Calculated properties

| Crystal | Case | Method | Remark | Result |
|---|---|---|---|---|
| free pair of neutral scandium and niobium atoms | lowest electronic state found, relative to the separate atoms | scalar-relativistic r²SCAN | not checked against measurements | interaction energy (0.25 Å apart) 9067.8 eV; interaction energy (0.3 Å apart) 6007.9 eV; interaction energy (0.35 Å apart) 4118.7 eV; interaction energy (0.4 Å apart) 2841.1 eV; interaction energy (0.45 Å apart) 2032.3 eV; interaction energy (0.5 Å apart) 1497.8 eV |
| free pair of neutral osmium and bismuth atoms | lowest electronic state found, relative to the separate atoms | scalar-relativistic ωB97M-V | not checked against measurements | interaction energy (1 Å apart) 377.1 eV; interaction energy (1.1 Å apart) 242.4 eV |
| free pair of neutral oxygen and tin atoms | lowest electronic state found, relative to the separate atoms | scalar-relativistic MP2 | not checked against measurements | interaction energy (0.2 Å apart) 7499.7 eV; interaction energy (0.25 Å apart) 4630.7 eV; interaction energy (0.3 Å apart) 3034.6 eV; interaction energy (0.35 Å apart) 2102.1 eV; interaction energy (0.4 Å apart) 1516.8 eV; interaction energy (0.45 Å apart) 1112.7 eV |
| free pair of neutral aluminum and calcium atoms | lowest electronic state found, relative to the separate atoms | scalar-relativistic r²SCAN | not checked against measurements | interaction energy (1 Å apart) 78.75 eV; interaction energy (1.1 Å apart) 53.10 eV; interaction energy (1.2 Å apart) 35.59 eV; interaction energy (1.3 Å apart) 24.09 eV; interaction energy (1.4 Å apart) 16.63 eV; interaction energy (1.5 Å apart) 11.73 eV |
| free pair of neutral strontium and lead atoms | lowest electronic state found, relative to the separate atoms | scalar-relativistic MP2 | not checked against measurements; lacks spin-orbit coupling, which matters here | interaction energy (1.8 Å apart) 14.67 eV; interaction energy (2 Å apart) 7.358 eV; interaction energy (2.2 Å apart) 3.691 eV; interaction energy (2.4 Å apart) 1.549 eV; interaction energy (2.6 Å apart) 0.117 eV; interaction energy (2.8 Å apart) -0.614 eV |
| free pair of neutral zirconium and platinum atoms | lowest electronic state found, relative to the separate atoms | scalar-relativistic Hartree-Fock | not checked against measurements; lacks spin-orbit coupling, which matters here | interaction energy (1.8 Å apart) 3.414 eV; interaction energy (2 Å apart) -0.011 eV |
| free pair of neutral magnesium and selenium atoms | lowest electronic state found, relative to the separate atoms | scalar-relativistic PBE0 | not checked against measurements | interaction energy (0.2 Å apart) 7816.9 eV; interaction energy (0.25 Å apart) 4913.2 eV; interaction energy (0.3 Å apart) 3216.6 eV; interaction energy (0.35 Å apart) 2179.9 eV; interaction energy (0.4 Å apart) 1529.1 eV; interaction energy (0.45 Å apart) 1109.9 eV |
| free pair of neutral sulfur and strontium atoms | lowest electronic state found, relative to the separate atoms | scalar-relativistic Hartree-Fock | not checked against measurements | interaction energy (0.2 Å apart) 11188.0 eV; interaction energy (0.25 Å apart) 6858.2 eV; interaction energy (0.3 Å apart) 4472.4 eV; interaction energy (0.35 Å apart) 3088.3 eV; interaction energy (0.4 Å apart) 2234.8 eV; interaction energy (0.45 Å apart) 1642.7 eV |
| free pair of neutral carbon and indium atoms | lowest electronic state found, relative to the separate atoms | scalar-relativistic r²SCAN | not checked against measurements | interaction energy (1 Å apart) 48.01 eV; interaction energy (1.1 Å apart) 30.56 eV; interaction energy (1.2 Å apart) 19.17 eV; interaction energy (1.3 Å apart) 11.58 eV; interaction energy (1.4 Å apart) 6.522 eV; interaction energy (1.5 Å apart) 3.185 eV |
| an isolated pair of neutral Ni and Sb atoms | lowest electronic state found, relative to the separate atoms | scalar-relativistic r²SCAN | not checked against measurements | interaction energy (0.3 Å apart) 8858.7 eV; interaction energy (0.35 Å apart) 5959.6 eV; interaction energy (0.4 Å apart) 4166.0 eV; interaction energy (0.45 Å apart) 2994.5 eV; interaction energy (0.5 Å apart) 2138.5 eV; interaction energy (0.6 Å apart) 1139.3 eV |
| an isolated pair of neutral He and In atoms | lowest electronic state found, relative to the separate atoms | scalar-relativistic MP2 | not checked against measurements | interaction energy (0.7 Å apart) 83.46 eV; interaction energy (0.8 Å apart) 53.78 eV; interaction energy (0.9 Å apart) 34.92 eV; interaction energy (1 Å apart) 22.79 eV; interaction energy (1.1 Å apart) 15.02 eV; interaction energy (1.2 Å apart) 10.04 eV |
| free pair of neutral lutetium and tungsten atoms | lowest electronic state found, relative to the separate atoms | scalar-relativistic PBE0 | not checked against measurements | interaction energy (0.4 Å apart) 9982.6 eV; interaction energy (0.45 Å apart) 6948.5 eV; interaction energy (0.5 Å apart) 4897.0 eV; interaction energy (0.6 Å apart) 2497.4 eV; interaction energy (0.7 Å apart) 1332.4 eV; interaction energy (0.8 Å apart) 749.8 eV |
| free pair of neutral phosphorus and platinum atoms | lowest electronic state found, relative to the separate atoms | scalar-relativistic CCSD(T) | not checked against measurements; lacks spin-orbit coupling, which matters here | interaction energy (1.6 Å apart) 1.933 eV; interaction energy (1.8 Å apart) -2.695 eV; interaction energy (2 Å apart) -3.856 eV |
| an isolated pair of neutral Si and P atoms | lowest electronic state found, relative to the separate atoms | scalar-relativistic CCSD(T) | not checked against measurements | interaction energy (0.9 Å apart) 83.71 eV; interaction energy (1 Å apart) 56.84 eV; interaction energy (1.1 Å apart) 38.23 eV; interaction energy (1.2 Å apart) 24.66 eV; interaction energy (1.3 Å apart) 14.77 eV; interaction energy (1.4 Å apart) 7.810 eV |
| an isolated pair of neutral Mn and Re atoms | lowest electronic state found, relative to the separate atoms | scalar-relativistic MP2 | not checked against measurements; lacks spin-orbit coupling, which matters here; less sure, as one determinant describes the pair poorly | interaction energy (1.6 Å apart) 6.379 eV; interaction energy (2 Å apart) 2.440 eV; interaction energy (2.2 Å apart) 1.324 eV |
| free pair of neutral titanium and iridium atoms | lowest electronic state found, relative to the separate atoms | scalar-relativistic MP2 | not checked against measurements; lacks spin-orbit coupling, which matters here; far from CCSD(T), as second order isn't enough | interaction energy (1.3 Å apart) 20.28 eV; interaction energy (1.4 Å apart) 7.406 eV; interaction energy (1.5 Å apart) -0.373 eV; interaction energy (1.6 Å apart) -4.885 eV; interaction energy (1.8 Å apart) -8.373 eV |
| free pair of neutral arsenic and lead atoms | lowest electronic state found, relative to the separate atoms | scalar-relativistic ωB97M-V | not checked against measurements | interaction energy (0.35 Å apart) 9312.6 eV; interaction energy (0.4 Å apart) 6434.9 eV; interaction energy (0.45 Å apart) 4549.6 eV; interaction energy (0.5 Å apart) 3244.4 eV; interaction energy (0.6 Å apart) 1730.8 eV; interaction energy (0.7 Å apart) 999.3 eV |
| free pair of neutral beryllium and xenon atoms | lowest electronic state found, relative to the separate atoms | scalar-relativistic ωB97M-V | not checked against measurements | interaction energy (0.125 Å apart) 9844.2 eV; interaction energy (0.15 Å apart) 7194.9 eV; interaction energy (0.2 Å apart) 4241.0 eV; interaction energy (0.25 Å apart) 2669.9 eV; interaction energy (0.3 Å apart) 1768.7 eV; interaction energy (0.35 Å apart) 1231.9 eV |
| free pair of neutral lithium and technetium atoms | lowest electronic state found, relative to the separate atoms | scalar-relativistic r²SCAN | not checked against measurements | interaction energy (0.35 Å apart) 798.0 eV; interaction energy (0.4 Å apart) 565.4 eV; interaction energy (0.45 Å apart) 407.4 eV; interaction energy (0.5 Å apart) 299.1 eV |
| free pair of neutral scandium and barium atoms | lowest electronic state found, relative to the separate atoms | scalar-relativistic PBE0 | not checked against measurements | interaction energy (0.25 Å apart) 11686.5 eV; interaction energy (0.3 Å apart) 7510.4 eV; interaction energy (0.35 Å apart) 5075.8 eV; interaction energy (0.4 Å apart) 3579.1 eV; interaction energy (0.45 Å apart) 2612.8 eV; interaction energy (0.5 Å apart) 1926.3 eV |
| an isolated pair of neutral Rh and Tl atoms | lowest electronic state found, relative to the separate atoms | scalar-relativistic ωB97M-V | not checked against measurements; lacks spin-orbit coupling, which matters here | interaction energy (1.1 Å apart) 192.6 eV; interaction energy (1.2 Å apart) 125.8 eV; interaction energy (1.3 Å apart) 82.39 eV; interaction energy (1.4 Å apart) 53.50 eV; interaction energy (1.5 Å apart) 34.22 eV; interaction energy (1.6 Å apart) 21.34 eV |
| free pair of neutral osmium and platinum atoms | lowest electronic state found, relative to the separate atoms | scalar-relativistic Hartree-Fock | not checked against measurements; lacks spin-orbit coupling, which matters here | interaction energy (1.1 Å apart) 192.0 eV; interaction energy (1.2 Å apart) 118.7 eV; interaction energy (1.3 Å apart) 74.00 eV; interaction energy (1.4 Å apart) 46.49 eV; interaction energy (1.5 Å apart) 29.60 eV; interaction energy (1.6 Å apart) 19.15 eV |
| free pair of neutral boron and manganese atoms | lowest electronic state found, relative to the separate atoms | scalar-relativistic LDA | not checked against measurements | interaction energy (0.1 Å apart) 9051.3 eV; interaction energy (0.125 Å apart) 6333.8 eV; interaction energy (0.15 Å apart) 4645.0 eV; interaction energy (0.2 Å apart) 2696.6 eV; interaction energy (0.25 Å apart) 1668.1 eV; interaction energy (0.3 Å apart) 1087.8 eV |
| an isolated pair of neutral Ne and Pt atoms | lowest electronic state found, relative to the separate atoms | scalar-relativistic PBE0 | not checked against measurements | interaction energy (0.6 Å apart) 635.8 eV; interaction energy (0.7 Å apart) 367.9 eV; interaction energy (0.8 Å apart) 222.8 eV |